Computed values

According to DFT-LDA, a neutral aluminum vacancy (12-fold site) in Al5 Ir1 Ti1 [P4/mmm, no. 123] (pure-element reservoirs, 28-atom supercell) (remark: doubtful: it includes the strain energy of another functional's geometry) has a ΔEf of 1.7 eV.

According to r²SCAN, Ir4 P11 Sn1 [Pmm2, no. 25] (near pair) has a pairwise interaction energy ΔE_int (positive = repulsive) of 0.081 eV.